Q: What does r²SCAN+rVV10 give for a bilayer of WSiGeN4 (N-Ge-N-W-N-Si-N from the bottom) on WSiGeN4 (N-Si-N-W-N-Ge-N from the bottom) with its upper layer shifted 5/12 of the cell's long diagonal from AbBcBbA AcCbCcA stacking (sites lettered from the bottom, anions in capitals, AbBcBbA BaAcAaB is at 1/3) (remark: not checked against measurements)?
A: The relative energy with respect to AbBcBbA BaAcAaB stacking is 14.74 meV per unit cell and the van der Waals gap (distance between facing atomic planes) is 2.850 Å.